Simulation summary

K<sub>2</sub>SnBr<sub>4</sub> (potassium tin bromide) (space group No. 12) by DFT (r2SCAN) → hole mass (harmonic mean over directions) 1.014 m_e